Task: estimate the r2SCAN meta-GGA result for hexagonal SrRh6As4 (P-6m2).
Answer: formation energy -0.68 eV/atom

Q: What does r2SCAN meta-GGA give for Na3Be3SiAs2 (P-6m2)?
A: The bulk modulus is 45 GPa.